First-principles data

Q: What does r2SCAN with semicore states give for the 12 Ga atoms in amorphous Ga-Zn-O with Ga:Zn = 1:5 (melt-quench model no. 6, without defects) (remark: such values missed their lab check; a learned potential made the glass)?
A: The mean size of the quadrupole coupling C_Q of ⁷¹Ga (over all) is 14.6 MHz, the mean size of the quadrupole coupling C_Q of ⁷¹Ga (over the 8 bonded to 4 O) is 14.6 MHz and the mean size of the quadrupole coupling C_Q of ⁷¹Ga (over the 4 bonded to 5 O) is 14.7 MHz.

Q: What does LAK on r2SCAN geometries give for Ga2O3 (amorphous) (non-defective) (remark: such values missed their lab check; a learned potential made the glass)?
A: The mean size of the quadrupole coupling C_Q of ⁷¹Ga (highest of 8 quenched samples) is 17.4 MHz and the scatter (1σ) of the mean size of the quadrupole coupling C_Q of ⁷¹Ga (over 8 quenched samples) is 0.5 MHz.

Task: estimate the LAK on r2SCAN geometries result for the 24 Ga atoms in In-Ga-Zn oxide (amorphous, 3:2:1 metal atomic ratio) (melt-quench model no. 6, without defects) (remark: such values missed their lab check; a learned potential made the glass).
Answer: mean size of the quadrupole coupling C_Q of ⁷¹Ga (over all) 16.0 MHz, mean size of the quadrupole coupling C_Q of ⁷¹Ga (over the 18 bonded to 4 O) 15.9 MHz and mean size of the quadrupole coupling C_Q of ⁷¹Ga (over the 5 bonded to 5 O) 14.3 MHz